Simulation summary

Calculations on Co_Mo defect in a free-standing 2H-MoTe2 monolayer with hybrid DFT (HSE06) (remark: r2SCAN+rVV10 and HSE06 give different structures; such sites, shapes and spins missed their lab check) yield a Co–Te bond length to the nearest neighbor (q = 0) of 2.55 angstrom and a Co Bader charge, charge state 0 of 0.26 e.